Simulation summary

In4Sb2S3 (No. 164)
functional: HSE06+D3(BJ)
density of states N(E) averaged over approximately EF ± 0.2 eV: 0.287 states/eV per atom

Rh2CuSi (No. 123)
functional: GGA-PBEsol
elastic Debye temperature θD: 430.8 K

Cu2ZnSiSe2Te2 (No. 42)
functional: PET-MAD-S 1.6+D3(BJ) (machine-learned potential)
G_Hill: 27.33 GPa
VRH Young's modulus: 71.66 GPa
highest Γ-point phonon frequency of the simulation cell: 372.9 1/cm
νH: 0.311
polycrystalline longitudinal sound velocity: 4.208 km s⁻¹
speed of sound (shear waves, polycrystal): 2.204 km s⁻¹

fluorite-type PtSn2, +2% biaxial strain parallel to (111)
functional: GGA-PBEsol
theoretical band gap: 0.0 eV

InGa2AlAs4 (No. 111)
functional: LDA
theoretical band gap: 0.5 eV

Ag2CdSiSeTe3 (Cm)
functional: PBEsol+D3
volume: 28 Å^3/atom

AgNiSb2 (P-3m1)
functional: SevenNet-0 (machine-learned potential)
volume: 21 Å^3/atom

Ta2WTi (No. 216)
functional: TPSS
theoretical band gap: 0.0 eV